Computed values

compound  case  functional  remark  ligand-uptake reaction energy [eV]
InF3(01-12) surface  reaction In(CF3COO)2* + F* + CF3COOH(g) → In(CF3COO)3* + HF(g) at a top In atom (originally bonded to 6 F), cell area 1.17 nm²  ωB97M-V//r2SCAN+rVV10  not checked against measurements; a state may be metastable  0.26
MnCl2(10-14) surface  reaction Mn* + en(g) → Mn(en)* (en = ethylenediamine) at a top Mn atom (originally bonded to 5 Cl), cell area 1.58 nm²  rev-vdW-DF2//r2SCAN+rVV10  not checked against measurements  -1.61